Computed values

According to RPBE//rev-vdW-DF2, the reaction Rh(MeCp)(chd)* → Rh(MeCp)* + chd* on Rh(211) precovered with 7.9 O per nm² (1.78 nm² cell, chd: 1,3-cyclohexadiene) (remark: the barrier may be too high, as the path starts above the reactants' lowest state; the surface itself rearranges; the layer rearranges into a higher form than its reference, and a lower one may exist) has a transition-state energy referenced to the vapor-phase reactant of 3.24 eV.